Q: What does PBE give for NdNiPdAl3 intermetallic (#194)?
A: The net magnetic moment μ is 0.6 μB/atom.

Task: estimate the r2SCAN result for the cerium niobium vanadium oxide Ce2NbVO8 (#82).
Answer: net magnetic moment μ 0.2 μB/atom